Computed values

We ran DFT (r2SCAN) on a (010)-oriented intermetallic Li₇Sn₂ surface (space group Cmmm) (terminated by Sn over Li) and found that its tensile surface stress averaged over directions is -0.4 N/m. We ran DFT (r2SCAN) on a (110) slab of Mg₂GaVN₄ (magnesium gallium vanadium nitride) (space group Pmn2₁) (terminated by Ga over N) and found that its tensile surface stress averaged over directions is -0.4 N/m. When the (0001) surface of YMg2Ni9 (space group R-3m) (ending in half a plane of Ni over Mg) is calculated with DFT (r2SCAN), the tensile surface stress averaged over directions is 1.2 N/m. We ran DFT (r2SCAN) on a (101̄0)-oriented intermetallic YZnGa surface (space group P6₃/mmc) (terminated by a half-occupied layer of Y over ZnGa) and found that its tensile surface stress averaged over directions is 0.4 N/m. We ran DFT (r2SCAN) on a (010)-oriented Y₃MgAgAu₂Ga₂ surface (space group Amm2) (terminated by a half-occupied layer of YMgAg over Ga) and found that its tensile surface stress averaged over directions is 1.2 N/m. We ran r2SCAN+rVV10 on a (010)-oriented ordered CdTe₀.₇₅S₀.₂₅ surface (space group Pmn2₁) (terminated by Cd over Te) and found that its tensile surface stress averaged over directions is 0.0 N/m. When a (001) slab of NbRuB (niobium ruthenium boride) (space group Pmma) (terminated by B over 2 Ru) is calculated with DFT (r2SCAN), the tensile surface stress averaged over directions is 2.3 N/m. We ran DFT (r2SCAN) on a (011̄2) slab of Pd₃Se₂ (palladium selenide) (space group R32) (terminated by a half-occupied layer of Se over Pd) and found that its tensile surface stress averaged over directions is 0.4 N/m.